Relaxed structures from a DFT study of interstitial Ni at the Ga core of the 90° Shockley partial in GaAs (F-43m)

They can include metastable forms and reference structures, such as a clean host or a free molecule. Learned potentials proposed many of the starting structures, and made any amorphous part.

The defect in the dipole's cell (As288Ga288Ni, charge +2), relaxed in r2SCAN:
577
Lattice="19.6274 -19.6999 0.0151 21.968 19.6999 -0.0305 0 0 16.0337" pbc="T T T"
As 20.431 -16.826 0.015
Ga 22.716 -15.988 0.021
As 15.678 -13.536 0.011
As 22.617 -13.534 0.013
Ga 17.998 -12.715 0.013
Ga 24.892 -12.666 0.01
As 10.98 -10.257 0.02
As 17.969 -10.255 0.007
As 24.874 -10.227 0.003
Ga 20.287 -9.438 0.006
As 20.326 -6.979 0.001
As 27.201 -6.982 -0.002
Ga 22.642 -6.152 -0.001
Ga 29.505 -6.196 0.017
Ga 8.627 -6.092 0.013
As 29.565 -3.74 0.009
As 8.564 -3.608 0.014
Ga 3.82 -2.867 0.017
Ga 1.112 0.418 0.024
As 35.444 2.823 0.003
As 7.609 2.931 -0.002
As 21.133 2.869 -0.012
Ga 23.471 3.713 -0.012
Ga 37.755 3.706 -0.011
As 16.659 6.132 -0.003
As 30.599 6.104 0.029
As 23.581 6.167 -0.007
Ga 18.974 6.958 -0.008
Ga 25.915 6.984 -0.001
Ga 32.937 6.952 -0.001
As 12.133 9.425 -0.009
As 19.007 9.412 -0.001
As 25.955 9.447 -0.004
Ga 14.433 10.21 0.025
Ga 21.311 10.25 -0.009
Ga 28.284 10.274 0.009
As 21.28 12.709 -0.012
As 28.272 12.749 -0.007
Ga 16.692 13.463 -0.011
Ga 23.585 13.538 -0.013
As 23.482 15.995 -0.022
Ga 18.854 16.796 -0.021
As 3.463 -0.415 0.086
Ga 7.978 0.495 0.069
Ga 14.051 0.459 0.07
Ga 30.585 3.618 0.083
As 14.407 12.646 0.067
Ga 31.876 -3.016 0.214
As 32.434 -0.627 0.724
As 34.727 -0.619 1.74
Ga 11.345 0.708 1.682
Ga 12.181 -6.092 1.949
As 12.255 -3.601 1.878
As 28.793 -0.474 1.944
Ga 24.332 0.428 1.926
As 16.981 -16.82 2.012
Ga 19.283 -15.986 2.019
As 19.167 -13.535 2.014
As 26.034 -13.485 2.002
Ga 14.47 -12.753 2.016
Ga 21.469 -12.713 2.016
As 14.467 -10.27 2.009
As 21.438 -10.259 2.008
As 28.3 -10.236 1.996
Ga 30.612 -9.496 2.005
Ga 9.815 -9.4 2.027
Ga 16.802 -9.446 2.013
Ga 23.736 -9.428 2.01
As 30.607 -7.073 2.007
As 16.846 -6.977 2.015
As 23.769 -6.978 2.003
As 9.829 -6.903 2.017
Ga 19.182 -6.163 2.007
Ga 26.073 -6.169 2
As 5.046 -3.659 2.025
As 19.313 -3.701 2.008
As 26.169 -3.714 1.994
Ga 35.11 -3.038 2.006
Ga 14.681 -2.872 1.977
Ga 21.65 -2.862 1.995
Ga 28.473 -2.93 2.01
As 15.121 -0.436 2.035
As 21.976 -0.414 1.976
Ga 17.454 0.407 1.987
Ga 39.276 0.429 1.971
As 4.234 2.876 2.008
As 17.665 2.855 1.985
As 24.631 2.874 1.98
As 10.867 3.063 2.011
Ga 34.154 3.569 2.007
Ga 19.995 3.697 1.981
Ga 27.007 3.672 1.993
Ga 6.471 3.783 1.998
Ga 13.17 3.818 2.027
As 20.112 6.148 1.995
As 27.085 6.14 1.997
As 34.099 6.07 1.994
As 13.251 6.233 2.008
Ga 29.434 6.941 2.038
Ga 8.683 7.041 1.968
Ga 15.562 6.975 2.01
Ga 22.429 6.986 1.995
As 15.577 9.41 2.022
As 22.47 9.444 1.997
As 29.461 9.43 2.013
Ga 17.868 10.233 2.004
Ga 24.788 10.273 1.997
As 17.833 12.681 2.003
As 24.77 12.736 1.993
Ga 20.119 13.519 1.993
Ga 27.09 13.575 1.999
As 20.01 15.972 1.982
Ga 22.29 16.813 1.98
As 21.966 19.27 1.985
Ga 32.893 -6.301 2.114
Ga 7.367 -2.779 2.055
Ga 4.672 0.434 2.062
As 31.707 2.771 2.135
As 32.858 -3.871 2.238
As 7.089 -0.316 2.193
Ga 31.037 0.397 2.451
As 11.77 -0.411 3.785
Ga 11.154 -2.826 3.927
As 38.08 -0.434 3.913
Ga 27.648 0.407 3.898
Ga 35.696 0.412 3.878
As 20.436 -16.827 4.02
Ga 22.722 -15.991 4.031
As 15.675 -13.548 4.016
As 22.613 -13.542 4.02
Ga 17.996 -12.724 4.016
Ga 24.896 -12.708 4.024
As 10.98 -10.267 4.025
As 17.972 -10.266 4.012
As 24.86 -10.266 4.013
Ga 27.152 -9.464 4.007
Ga 13.305 -9.405 4.007
Ga 20.289 -9.445 4.012
As 20.331 -6.988 4.006
As 27.157 -7.034 4.006
As 13.329 -6.915 3.988
Ga 29.468 -6.329 4.011
Ga 22.642 -6.154 4.005
Ga 15.685 -6.131 4.015
Ga 8.669 -6.023 4.03
As 29.463 -3.915 3.998
As 36.242 -3.771 4.029
As 15.786 -3.661 4.026
As 22.764 -3.699 3.996
As 8.683 -3.509 4.035
Ga 3.794 -2.875 4.018
Ga 18.166 -2.862 4.005
Ga 25.078 -2.875 3.994
As 3.464 -0.419 4.013
As 18.485 -0.413 4.035
As 25.349 -0.422 3.966
Ga 1.136 0.421 3.991
Ga 20.851 0.42 3.994
As 28.145 2.83 4.019
As 14.275 2.884 3.982
As 21.129 2.87 3.984
As 35.415 2.854 3.995
As 7.536 3.012 4.029
Ga 16.579 3.694 4.003
Ga 23.472 3.703 3.982
Ga 37.752 3.694 3.979
As 16.676 6.142 4.01
As 23.586 6.163 3.993
As 9.821 6.299 3.982
Ga 32.938 6.938 4.007
Ga 12.127 7.032 4.016
Ga 18.98 6.964 4.003
Ga 25.92 6.986 3.997
As 19.011 9.413 4.003
As 12.128 9.454 4.011
As 25.966 9.455 3.998
Ga 14.44 10.196 4.036
Ga 21.31 10.251 4.002
Ga 28.298 10.294 4.009
As 21.277 12.706 3.997
As 28.304 12.78 3.999
Ga 16.692 13.48 4.016
Ga 23.579 13.532 3.994
As 23.466 15.987 3.985
Ga 18.856 16.815 3.978
Ga 14.065 0.431 4.058
Ga 30.568 3.61 4.13
Ga 9.777 3.895 4.056
As 30.593 6.096 4.071
As 14.426 12.623 4.076
Ga 31.673 -3.043 4.241
Ga 8.066 0.63 4.311
As 31.157 -0.639 4.769
Ga 10.276 0.627 5.398
As 28.853 -0.62 5.757
As 34.783 -0.483 5.927
Ga 39.255 0.416 5.927
As 16.957 -16.83 6.017
Ga 19.267 -16 6.023
As 19.158 -13.546 6.023
As 26.03 -13.491 6.043
Ga 14.507 -12.711 6.02
Ga 21.462 -12.724 6.026
As 21.43 -10.269 6.019
As 14.485 -10.244 6.007
As 28.299 -10.231 6.019
Ga 30.607 -9.475 6.034
Ga 9.815 -9.406 6.029
Ga 16.816 -9.434 6.013
Ga 23.728 -9.439 6.016
As 16.858 -6.973 6.005
As 23.756 -6.991 6.011
As 30.605 -7.048 6.038
As 9.827 -6.912 6.029
Ga 19.19 -6.158 6.006
Ga 26.06 -6.198 6.013
Ga 12.174 -6.075 6.01
As 26.13 -3.754 6.007
As 4.999 -3.704 6.016
As 19.321 -3.701 5.996
As 12.23 -3.581 6.013
Ga 28.429 -3.024 5.983
Ga 21.655 -2.863 5.999
Ga 35.085 -2.946 6.016
Ga 7.299 -2.815 6.026
Ga 14.643 -2.799 6.045
As 21.973 -0.415 5.992
Ga 24.298 0.44 5.982
As 4.211 2.877 6.03
As 10.929 2.943 5.951
As 17.692 2.862 6.003
As 24.608 2.884 5.996
Ga 13.217 3.738 5.996
Ga 20.012 3.691 5.995
Ga 26.969 3.699 5.994
Ga 34.234 3.686 6.037
As 20.12 6.147 6.004
As 34.152 6.148 6.01
As 13.253 6.178 5.997
As 27.071 6.159 6.009
Ga 8.682 7.042 6.004
Ga 15.554 6.967 6.019
Ga 22.433 6.977 5.999
Ga 29.417 6.968 6.046
As 15.575 9.405 6.037
As 22.468 9.434 6.003
As 29.454 9.445 6.021
Ga 17.872 10.223 6.009
Ga 24.784 10.255 6.002
As 17.843 12.667 6.007
As 24.752 12.714 5.998
Ga 20.122 13.528 5.999
Ga 27.067 13.541 5.998
As 20.012 15.985 5.987
Ga 22.294 16.824 5.988
As 21.984 19.283 5.963
Ga 32.902 -6.289 6.09
As 6.746 -0.402 6.099
Ga 4.464 0.417 6.063
Ga 17.335 0.419 6.054
Ga 6.46 3.772 6.052
As 32.871 -3.857 6.171
As 14.944 -0.345 6.181
As 31.906 2.822 6.15
Ga 32.555 0.441 6.459
As 10.176 -0.401 7.664
Ga 10.811 -2.792 7.917
As 25.505 -0.417 7.923
Ga 27.9 0.421 7.889
Ga 35.937 0.387 7.882
As 20.419 -16.83 8.034
Ga 22.701 -15.992 8.039
As 15.678 -13.538 8.028
As 22.614 -13.537 8.033
Ga 17.999 -12.718 8.029
Ga 24.889 -12.669 8.03
As 10.979 -10.259 8.037
As 17.971 -10.259 8.021
As 24.872 -10.228 8.024
Ga 13.313 -9.429 8.014
Ga 20.287 -9.438 8.021
Ga 27.173 -9.423 8.023
As 13.358 -6.954 7.99
As 20.328 -6.98 8.014
As 27.2 -6.979 8.022
Ga 15.706 -6.153 8.009
Ga 22.642 -6.15 8.014
Ga 29.505 -6.194 8.034
Ga 8.593 -6.129 8.033
As 36.234 -3.796 8.004
As 8.502 -3.67 8.034
As 15.837 -3.693 7.998
As 22.768 -3.69 8.006
As 29.565 -3.739 8.027
Ga 3.809 -2.871 8.034
Ga 18.197 -2.875 8.003
Ga 25.087 -2.858 8.003
As 18.544 -0.43 7.993
As 38.237 -0.439 7.968
Ga 1.101 0.414 8.041
Ga 20.863 0.424 7.985
As 35.444 2.822 8.02
As 7.616 2.883 8.014
As 21.139 2.871 8.002
As 28.178 2.859 7.977
As 14.362 3.003 8.008
Ga 23.471 3.711 8.002
Ga 37.756 3.705 8.006
Ga 9.851 3.789 7.962
Ga 16.644 3.758 8.007
As 30.597 6.103 8.045
As 9.833 6.217 7.982
As 16.711 6.189 8.018
As 23.579 6.163 8.009
Ga 12.13 6.993 7.999
Ga 19.007 6.995 8.01
Ga 25.91 6.976 8.015
Ga 32.936 6.951 8.015
As 12.132 9.419 8.006
As 19.025 9.439 8.016
As 25.946 9.436 8.013
Ga 14.43 10.21 8.041
Ga 21.323 10.265 8.008
Ga 28.271 10.255 8.026
As 21.283 12.718 8.006
As 28.246 12.72 8.01
Ga 16.693 13.464 8.005
Ga 23.585 13.54 8.004
As 23.475 15.995 7.996
Ga 18.856 16.797 7.996
As 3.443 -0.421 8.099
Ga 7.891 0.404 8.084
Ga 30.582 3.618 8.098
As 14.407 12.646 8.083
Ga 31.877 -3.016 8.231
Ga 13.896 0.621 8.258
As 32.435 -0.627 8.741
Ga 11.656 0.601 9.294
As 34.729 -0.62 9.758
As 12.247 -3.579 9.863
Ga 24.339 0.43 9.937
As 10.978 2.918 9.921
As 16.979 -16.821 10.032
Ga 19.28 -15.988 10.039
As 19.165 -13.537 10.033
As 26.036 -13.501 10.016
Ga 14.469 -12.753 10.033
Ga 21.466 -12.713 10.032
As 14.467 -10.271 10.024
As 21.436 -10.259 10.025
As 28.303 -10.257 10.017
Ga 30.609 -9.498 10.017
Ga 9.816 -9.398 10.045
Ga 16.803 -9.449 10.025
Ga 23.733 -9.425 10.027
As 30.605 -7.075 10.023
As 16.849 -6.982 10.02
As 23.767 -6.974 10.02
As 9.831 -6.904 10.03
Ga 19.184 -6.164 10.018
Ga 26.071 -6.164 10.019
Ga 12.18 -6.066 9.957
As 5.025 -3.676 10.045
As 19.319 -3.703 10.013
As 26.166 -3.709 10.011
Ga 35.11 -3.039 10.024
Ga 21.653 -2.86 10.007
Ga 28.472 -2.928 10.026
Ga 14.69 -2.82 9.977
As 28.789 -0.472 9.959
As 15.226 -0.407 10.032
As 21.99 -0.412 9.978
Ga 17.515 0.412 10.018
Ga 39.28 0.427 9.995
As 4.223 2.87 10.024
As 17.719 2.867 10.006
As 24.632 2.877 9.998
Ga 34.153 3.569 10.024
Ga 20.023 3.703 10.01
Ga 27.006 3.673 10.011
Ga 6.467 3.762 9.977
Ga 13.211 3.831 9.979
As 27.085 6.14 10.014
As 34.098 6.07 10.011
As 13.27 6.244 10.017
As 20.128 6.155 10.013
Ga 8.693 7.013 9.981
Ga 15.576 6.992 10.02
Ga 22.437 6.99 10.015
As 15.582 9.423 10.04
As 22.473 9.446 10.015
As 29.462 9.429 10.03
Ga 17.874 10.243 10.021
Ga 24.788 10.27 10.016
As 17.836 12.688 10.022
As 24.762 12.73 10.011
Ga 20.122 13.523 10.012
Ga 27.079 13.562 10.018
As 20.011 15.976 10.001
Ga 22.291 16.815 10.001
As 21.972 19.271 10.014
Ga 32.893 -6.302 10.13
Ga 7.343 -2.808 10.079
Ga 4.628 0.424 10.086
Ga 29.434 6.941 10.056
As 7.008 -0.354 10.214
As 31.705 2.772 10.152
As 32.858 -3.872 10.255
Ga 31.034 0.397 10.467
As 11.794 -0.381 11.613
Ga 11.19 -2.769 11.92
As 38.079 -0.434 11.934
Ga 27.647 0.408 11.916
Ga 35.695 0.412 11.896
Ga 9.817 3.791 11.903
As 20.437 -16.827 12.042
Ga 22.721 -15.99 12.045
As 15.673 -13.548 12.033
As 22.611 -13.542 12.037
Ga 17.995 -12.723 12.034
Ga 24.895 -12.709 12.028
As 10.981 -10.266 12.042
As 17.97 -10.265 12.028
As 24.86 -10.266 12.027
Ga 27.153 -9.467 12.018
Ga 13.305 -9.402 12.019
Ga 20.287 -9.443 12.028
As 20.329 -6.986 12.022
As 27.157 -7.037 12.021
As 13.331 -6.912 11.992
Ga 29.467 -6.33 12.027
Ga 22.64 -6.152 12.021
Ga 15.692 -6.141 12.018
Ga 8.677 -6.014 12.039
As 29.461 -3.916 12.015
As 36.241 -3.771 12.048
As 15.806 -3.678 12.006
As 22.763 -3.696 12.013
As 8.707 -3.5 12.042
Ga 3.795 -2.878 12.041
Ga 18.184 -2.87 12.014
Ga 25.077 -2.87 12.011
As 18.573 -0.429 12.035
As 25.347 -0.417 11.984
Ga 1.14 0.421 12.028
Ga 14.081 0.399 12.01
Ga 20.907 0.421 12.014
As 28.145 2.831 12.038
As 14.288 2.869 11.96
As 21.147 2.873 12.014
As 35.413 2.854 12.013
As 7.543 3 12.02
Ga 16.584 3.692 11.995
Ga 23.483 3.707 12.009
Ga 37.751 3.695 11.998
As 16.681 6.141 12.021
As 9.845 6.223 11.98
As 23.592 6.167 12.014
Ga 32.938 6.939 12.025
Ga 12.129 7.034 12.007
Ga 18.983 6.965 12.014
Ga 25.925 6.989 12.016
As 19.013 9.415 12.02
As 12.123 9.454 12.023
As 25.969 9.458 12.016
Ga 21.312 10.252 12.019
Ga 28.301 10.298 12.025
As 21.278 12.707 12.016
As 28.31 12.784 12.015
Ga 16.691 13.479 12.034
Ga 23.58 13.533 12.014
As 23.466 15.987 12.007
Ga 18.856 16.815 11.998
As 3.47 -0.421 12.062
Ga 30.568 3.611 12.148
As 30.593 6.097 12.089
Ga 14.438 10.195 12.051
As 14.424 12.622 12.094
Ga 31.671 -3.043 12.258
Ga 7.999 0.614 12.285
As 31.155 -0.639 12.785
Ga 10.292 0.63 13.197
As 28.852 -0.621 13.774
As 34.779 -0.483 13.943
Ga 39.252 0.417 13.948
Ga 13.212 3.784 13.917
As 16.959 -16.828 14.035
Ga 19.269 -15.998 14.042
As 19.157 -13.544 14.041
As 26.033 -13.482 14.049
Ga 14.506 -12.71 14.037
Ga 21.461 -12.721 14.041
As 21.428 -10.267 14.035
As 14.485 -10.242 14.022
As 28.305 -10.247 14.021
Ga 30.607 -9.476 14.047
Ga 9.819 -9.4 14.047
Ga 16.816 -9.435 14.03
Ga 23.727 -9.439 14.029
As 16.858 -6.975 14.019
As 23.754 -6.991 14.027
As 9.837 -6.902 14.041
Ga 19.191 -6.161 14.025
Ga 26.058 -6.197 14.027
Ga 12.185 -6.075 14.016
As 26.128 -3.753 14.023
As 5.02 -3.692 14.036
As 19.324 -3.705 14.015
As 12.26 -3.58 14
Ga 28.428 -3.025 14
Ga 14.681 -2.86 14.032
Ga 21.659 -2.864 14.019
Ga 35.082 -2.947 14.033
Ga 7.333 -2.82 14.032
As 21.989 -0.417 14.026
Ga 17.43 0.401 14.028
Ga 24.309 0.441 14.01
As 17.68 2.849 14.005
As 4.229 2.883 14.041
As 24.615 2.886 14.021
As 10.926 2.957 13.966
Ga 20.009 3.693 14.018
Ga 26.974 3.701 14.015
Ga 6.474 3.789 14.041
As 20.115 6.146 14.021
As 34.152 6.149 14.027
As 13.25 6.209 14.004
As 27.075 6.162 14.028
Ga 8.694 7.02 13.987
Ga 15.558 6.97 14.022
Ga 22.433 6.979 14.019
As 22.47 9.436 14.021
As 29.458 9.451 14.038
Ga 17.872 10.222 14.024
Ga 24.787 10.26 14.021
As 17.843 12.665 14.025
As 24.761 12.72 14.016
Ga 20.121 13.527 14.018
Ga 27.079 13.55 14.014
As 20.012 15.984 14.006
Ga 22.294 16.823 14.009
As 21.981 19.282 13.989
As 30.604 -7.049 14.054
Ga 32.901 -6.29 14.108
As 15.068 -0.419 14.072
Ga 4.503 0.428 14.099
Ga 34.233 3.686 14.054
Ga 29.42 6.972 14.065
As 15.576 9.405 14.053
As 32.87 -3.858 14.188
As 6.813 -0.398 14.157
As 31.906 2.822 14.167
Ga 32.553 0.441 14.475
Ni 12.009 1.366 15.539
As 10.4 -0.335 15.615
Ga 10.92 -2.789 15.943
As 25.509 -0.42 15.95
Ga 27.903 0.419 15.91
Ga 35.933 0.388 15.898
Ga 13.315 -9.43 16.031
Ga 27.176 -9.427 16.025
As 13.358 -6.954 16.005
Ga 15.71 -6.165 16.03
As 36.232 -3.797 16.02
As 15.842 -3.705 16.022
As 22.768 -3.693 16.028
Ga 18.202 -2.885 16.025
Ga 25.087 -2.861 16.023
As 18.539 -0.438 16.022
As 38.229 -0.44 15.984
Ga 20.863 0.42 16.014
As 14.171 2.938 16.01
As 28.182 2.858 15.996
Ga 16.579 3.68 16.001
Ga 9.831 3.839 15.983
As 9.831 6.254 15.996
Ga 12.134 7.002 16.018
